DFT results

According to r2SCAN on HSE06 geometries, the C_O–F_O complex in baddeleyite-type hafnia (charge +2, spin 1/2, on the O site with 3 Hf at a mean 2.08 Å and the O site with 3 Hf at a mean 2.08 Å, about C1 symmetry, nucleus: Hf with 7 O at 2.03 to 2.23 Å, 3.14 Å from the atom with the most spin) has a net unpaired spin inside the atomic Voronoi polyhedron of 0.011 electrons.
At the r2SCAN+rVV10//rev-vdW-DF2 level, the reaction N2H4* + Cl* → NH2NH* + HCl* on Mo(110) precovered with 5.3 Cl per nm² (slab cell with a surface area of 1.12 nm²) (remark: not checked against measurements; the layer rearranges into a higher form than its reference, and a lower one may exist; an adsorbed state may be short-lived) shows a reaction energy relative to isolated adsorbed species, without coadsorbate interactions of 1.02 eV.
According to HSE06, the point defect Ru_i in cubic yttria (remark: a lower state may be missing; less sure for a partly filled d or f shell; a charge may not be stable; an unsure finite-size correction; the carriers may be the host's own; the host's gap may be too narrow; this method missed its lab check) has a transition level ε(5+/4+) measured from the VBM of 0.06 eV and a transition level ε(5+/4+) measured down from the CBM of 5.59 eV.
According to RPBE//rev-vdW-DF2, the reaction Hacac* → acac* + H* on Al-terminated RuAl(100) (Hacac: acetylacetone (enol), acac: acetylacetonate) has an Ea from the adsorbed reactant of 1.17 eV and a TS energy vs. gas-phase reactant of -0.17 eV.
At the rev-vdW-DF2//r2SCAN+rVV10 level, hexafluoroacetylacetone (enol) adsorbed on amorphous SiO2 with 4.1 Si-CH3 per nm² (coverage 0.69 per nm², reacted: C6H5O2F6 (with CH3 from the surface, on Si)) (remark: not checked against measurements; one small patch, and a learned potential made the glass; other products may be lower) shows an energy change on reactive adsorption of the gas-phase molecule (negative if exothermic) of -1.33 eV.
According to RPBE, migration of the As_Si–V_Si pair in fluorite-type cobalt disilicide (path: the lowest for long-range travel) (remark: a rival form or path lies close; not checked against measurements) has a migration volume (positive if pressure raises the barrier) of 3.0 Å^3, a lowest slope of migration energy vs. tensile biaxial strain in the (001) plane among hop orientations of -150 meV/%, a biaxial strain sensitivity of the activation energy for migration, (001) plane, tension positive, signed maximum over orientations of 40 meV/%, a lowest (signed) strain coefficient of the migration energy among orientations, under uniaxial tension along [100] of -46 meV/% and a maximum strain derivative of the migration barrier over orientations, uniaxial stress along [100] (tensile strain positive) of 71 meV/%.
At the r2SCAN+rVV10 level, the band of the symmetric N-H stretch of NH2 bonded to Si (one mode per cell) at the reacting site after the step NH3(g) → NH2* + H* (at two bonded surface atoms (bare Si and bare Si)) on otherwise H-covered Si(110) (1.3 nm² cell) (remark: the product may have lower forms) shows a mean length of the bonds involved in the stretch of 1.011 angstrom and a longitudinal Cartesian force constant between the bonded atoms of 41.8 eV/Å².
According to detailed balance with unit sticking on r2SCAN+rVV10//rev-vdW-DF2, SiBr3CH3 adsorbed on Si-terminated C54-TiSi2(111) (remark: the same calculation in rev-vdW-DF2 missed its lab check on binding energies) has a base-10 logarithm of the desorption rate constant in s⁻¹ at 200 °C of 12.4, a base-10 logarithm of the desorption rate constant in s⁻¹ at 300 °C of 13.1 and a base-10 logarithm of the desorption rate constant in s⁻¹ at 400 °C of 13.6.
According to B2GP-PLYP-D3(BJ)//ωB97X-D3(BJ), the gas-phase dissociative electron attachment e⁻ + CoCp(C2H4) → Co(C2H4)⁻ + Cp (remark: not checked against measurements; spin-contaminated; a ground state's spin is unsure) has a thermodynamic threshold energy at 0 K of 3.78 eV.
According to r²SCAN, the point defect Al_Ge in hexagonal germania (defect charge of -1) (remark: such values missed their lab check) has an initial-state EB(defective) − EB(pristine) for O 1s, averaged over 2 atoms 1.7 Å from the defect center of -1.86 eV, an initial-state EB(defective) − EB(pristine) for O 1s, averaged over 2 atoms 1.8 Å from the defect center of -1.88 eV, an initial-state EB(defective) − EB(pristine) for Ge 2p, averaged over 4 atoms 3.1 Å from the defect center of -0.96 eV, an initial-state ΔEB(O 1s) w.r.t. perfect crystal (avg. of 2 atoms at r = 3.4 Å from defect center, lower-valued of 2 site types at this r) of -0.75 eV, an initial-state O 1s core-level binding energy shift relative to the pristine crystal, averaged over 2 atoms at 3.4 Å from the defect center (higher value of 2 inequivalent site types at that distance) of -0.57 eV and an initial-state EB(defective) − EB(pristine) for O 1s, averaged over 2 atoms 3.7 Å from the defect center of -0.69 eV.
At the rev-vdW-DF2 with HSE06 band edges level, the point defect Nb_W in 2H-tungsten diselenide (chemical potentials referenced to the elemental phases) (remark: not checked against measurements) shows a defect formation energy at mid-gap of -1.40 eV and a preferred defect charge q with the electron chemical potential at mid-gap of -1 e.
At the r²SCAN level, the P21/c monoclinic phase of Hf0.5Zr0.5O2 with La dopants at 6.25% of cation sites and charge-neutralizing O vacancies at 1.56% of sites (on a (001) polar-phase template at +1% epitaxial strain, in its own energetically favored orientation, one Hf15Zr15La2O63 quasirandom configuration) (remark: not checked against measurements) shows an energy above the polar Pca2_1 film of -22.9 meV per formula unit.
At the r2SCAN+rVV10 level, monoclinic P21/c HfO2 co-doped with Y (12.5%) and Nb (12.5%) on the cation sublattice (no applied stress, one SQS realization with cell contents Hf24Y4Nb4O64) (remark: not checked against measurements) shows an energy relative to the polar orthorhombic Pca2_1 phase of -23.1 meV per formula unit.
According to HISS, N_O in amorphous In-Ga-Zn-O (In:Ga:Zn = 4:2:3) (O site originally coordinated by Ga (1.83 Å), Zn (2.03 Å) and In (2.18 Å)) (remark: a learned potential made the glass; not checked against measurements, and a related check on crystals missed; a single hole may be bound too weakly; one site in one model) has an effective electron–electron correlation energy U of 0.78 eV.
According to PBE0-D3(BJ)//ωB97X-D3(BJ), the gas-phase dissociative electron attachment e⁻ + Si(iPr)F3 → Si(iPr)F2 + F⁻ (remark: not checked against measurements) has a thermodynamic threshold energy at 0 K of 3.52 eV.
At the r2SCAN+rVV10 level, the reaction Si-O + H2 → Si-H + H-O of one molecule with one Si-O bond in porous OSG low-k dielectric (SiCOH) with Si:CH3 = 3:2 (represented by Si27C18O45H54) (average of 3 typical bonds) (remark: barely checked against measurements; the glass is a bond-switching model; probably about 0.2 eV too low, to judge by coupled cluster on molecules) shows a reaction barrier measured from the free molecule and the empty glass of 2.71 eV and an activation energy relative to the molecule's lowest-energy state next to the bond of 2.78 eV.